Calculations on a S-on-Cl substitution in Pb2NbO8Se2Cl (P2_1, no. 4) with HSE (remark: further charges may be stable) yield a triple donor level (3+/2+) above E_v of 1.46 eV, a triple donor level (3+/2+) below E_c of 2.14 eV, a transition level (2+/-) above E_v of 1.52 eV and a transition level (2+/-) below E_c of 2.08 eV.
With HSE, we obtain for the (010) surface of Cd3Te2Se (Cc) (ending in Cd2TeSe over Cd, from the bulk band edges) an IP of 5.86 eV.
With r2SCAN+rVV10, we obtain for a (1 0 0)-oriented surface of HfSe2S (P2_1/m, no. 11) (top layer Se, then Hf) a height of occupied surface states above the valence-band maximum (VBM) of 0.19 eV and an isotropic surface stress f (tensile positive) of 0.0 N/m.
With r2SCAN+U, we obtain for a (1 1 0)-oriented surface of GaFeCaO4 (Cmcm, no. 63) (top layer half a layer of Ca, then 2 O, from the bulk band edges) an IP of 4.21 eV.
Calculations on a N-on-O substitution adjacent to a Mg-site vacancy in periclase (MgO) with HSE (remark: N_O–v_Mg(+5) may not be converged; N_O–v_Mg can rearrange into a lower defect; shallow levels aren't counted) yield a maximum stable charge of 5 e.
With r²SCAN, we obtain for a (0 0 1)-oriented surface of ZnCaO2 (Pnma, no. 62) (top layer O, then Zn) an out-of-plane displacement of outer oxygen atoms (positive away from the slab centre) of -0.15 Å.
Calculations on a neutral Al vacancy in Ca3AlO (Pm-3m) (Al-rich) with r²SCAN yield a formation energy before geometry optimization of 1.22 eV and a net moment change of -1.5 μ_B.
Calculations on Ga4Ba3O9 (P-1, no. 2) with r²SCAN yield a ΔE_f of -2.53 eV atom⁻¹.
With r2SCAN with HSE06 band edges, we obtain for AgTmSe2 (P2_12_12_1, no. 19) a depth of the n-type pinning level below E_C of 1.23 eV.
Calculations on the (101) surface of CaB2O4 (Pbcn) (ending in half a plane of O over BO, O, BO, 2 Ca, BO, O, BO and 2 O) with r²SCAN yield a surface energy γ of 0.66 J/m2.
With r2SCAN with HSE06 band edges, we obtain for a Mn-on-Ir substitution in Ir2GaBiS6 (P2_1/m, no. 11) (site 2e at 0.25 0.25 0.75) (remark: further charges may be stable) a no. of unpaired electrons for defect charge 0 of 4 and a no. of unpaired electrons for defect charge -1 of 5.
With r²SCAN, we obtain for a (1 1 -2)-oriented surface of V2HfSrO8 (C2/m, no. 12) (top layer O, then O, from the bulk band edges) an IP of 7.95 eV.